DFT results

compound; theory; remark; rate constant k_ex(25 °C) per path for exchange with a surface atom [s⁻¹]; rate constant k_ex(100 °C) per path for exchange with a surface atom [s⁻¹]; rate constant k_ex(250 °C) per path for exchange with a surface atom [s⁻¹]; rate constant k_ex(400 °C) per path for exchange with a surface atom [s⁻¹]
single Cu adatom on 3% biaxially tensile-strained Au(111); transition-state theory on RPBE with r²SCAN+rVV10's prefactor; "not checked against measurements; the prefactor is assumed, and may be tenfold off"; 3e+08; 1.9e+09; 1.6e+10; 5.2e+10
a single Au adatom on Cu(100) under 1.5% of biaxial compression; transition-state theory on RPBE with r²SCAN+rVV10's prefactor; "not checked against measurements; the prefactor is assumed, and may be tenfold off"; 0.00036; 0.53; 2100; 210000